Formula & Space group & Functional & Remark & Result \\
\hline
P6/mmm YCu5(0001) on P-4m2 AlInAs2(001) [zincblende (100)] & - & r2SCAN+rVV10 & this method failed a lab check: work of separation & work of separation (WoS) 1.62 J m-2 \\
Ti2AlC/CdSe(000-1) & - & DFT-r2SCAN & - & specific interfacial energy -0.668 J m-2 \\
Fm-3m Al(110) on P-3m1 BaMg2Bi2(10-11), fit 4 & - & r2SCAN+rVV10 & this method failed a lab check: work of separation & work of separation (WoS) 0.779 J m-2 \\
hexagonal LaCu2(10-10) on orthorhombic PbZrO3(100) & - & r2SCAN+rVV10 & this method failed a lab check: work of separation & work of separation (WoS) 1.93 J m-2 \\
hexagonal WC(10-10) deposited on sillenite Bi12GeO20(110) & - & r2SCAN+rVV10 with HSE06 band edges & this method failed a lab check: a barrier's change between two metals on one substrate & barrier height Φ_Bn 2.34 eV; barrier height Φ_Bp 1.03 eV \\
cubic Ca3SbI3 & I4_132 & r2SCAN+rVV10 & - & cell volume per atom 36.3 Å^3/atom \\
cubic Ti2C(110) on NaCl-type NaH(100) & - & r2SCAN+rVV10 & - & shortest nearest-neighbor distance across the interface 1.87 Å; interface dipole potential 1.53 eV \\
cubic Ir(100) on tetragonal KN3(001) & - & r2SCAN+rVV10 & - & shortest nearest-neighbor distance across the interface 2.00 Å; interface dipole potential 0.771 eV \\
cubic Si(111) covered by trigonal Er2O2Se(0001), coincidence cell 2 & - & r2SCAN+rVV10 with HSE06 band edges & 4f levels left out & valence band offset (Er2O2Se relative to Si) -1.71 eV; conduction band offset (Er2O2Se relative to Si) 0.150 eV \\
tetragonal CdZnTe2(100) [zincblende (110)] covered by orthorhombic MoO3(100) & - & r2SCAN+rVV10 with HSE06 band edges & - & valence band offset (MoO3 relative to CdZnTe2) -3.13 eV; conduction band offset (MoO3 relative to CdZnTe2) -1.46 eV \\
tetragonal Sn(100) on cubic CaF2(111) & - & r2SCAN+rVV10 & this method failed a lab check: work of separation & work of separation (WoS) 0.289 J m-2 \\
orthorhombic CsS(011) on hexagonal MoTe2(0001) & - & r2SCAN+rVV10 & - & work of separation (WoS) 0.247 J m-2; shortest nearest-neighbor distance across the interface 3.79 Å; interface dipole potential -1.41 eV \\
ZrSe3/ZrNCl vdW heterojunction & - & r2SCAN+rVV10 with HSE06 band edges & - & conduction band offset (ZrSe3 relative to ZrNCl) -0.0373 eV \\
tetragonal ZrO2(001) on cubic BaO(100) & - & r2SCAN+rVV10 & - & work of separation (WoS) 0.373 J m-2; shortest nearest-neighbor distance across the interface 2.90 Å; interface dipole potential 0.656 eV \\
trigonal MnCoGa & P-3m1 & DFT-r2SCAN & - & maximum local magnetic moment 3.54 μ_B; net magnetization 0.00 T; Fermi-level spin polarization magnitude 0.00 %; energetic preference for ferromagnetism over the lowest-lying alternative ordering -25 meV per magnetic atom \\
cubic ScAl3(111) deposited on rhombohedral YOF(0001) & - & r2SCAN+rVV10 with HSE06 band edges & this method failed a lab check: a barrier's change between two metals on one substrate & barrier height Φ_Bn 2.39 eV; barrier height Φ_Bp 4.27 eV \\